Compound, Space group, System, Method, Remark, Surface energy γ [J/m^2]
trigonal PbSnS₂, P3̄m1, "(101̄0) slab, 8.3 Å slab", DFT (r2SCAN), "doubtful: the cells may differ in a second way, such as a distortion that only some of them made, so their differences needn't come from the stated change", 0.32
CaAg3Ga3, P21/m, "(010) surface, 8.7 Å film", PET-OMAD-S (machine-learned potential), -, 0.79